Simulation summary

Formula  Symmetry  Case  Theory  Remark  Result
Ta  Im3̄m  vacancy-trapped boron, B with 9 Ta neighbors, incl. vacancy formation, μ_B from α-rhombohedral B  r2SCAN+rVV10 on rescaled r2SCAN geometries  not checked against measurements  solution energy E_sol excluding zero-point energy 1.85 eV
Ni₂Si  Pnma  V_Ni–S complex, Ni vacancy plus S, lowest of the inequivalent sites, 8 Ni in the first shell, one Si atom hopped from its own site onto an Ni site, vacancy formation energy included, S relative to S₂ gas, removed Ni relative to pure Ni  PBEsol on rescaled r2SCAN geometries  not checked against measurements  solution energy E_sol excluding zero-point energy 2.18 eV; energy of dissolution (r2SCAN ZPVE included) 2.22 eV